DFT results

* KCrF3 [I4/mcm]: HSE06 calculated Eg^dir 3.54 eV
* silver sulfide [Cmcm]: HSE06 calculated Eg^dir 2.11 eV; vs measured: Ag2S (P21/c): band gap 1.1 eV (approximate value)
* NaBe4N3 [P4/mmm]: r2SCAN calculated Eg^dir 3.95 eV
* Ti2VO6 [C2/m]: r2SCAN+U+rVV10 calculated Eg^dir 1.34 eV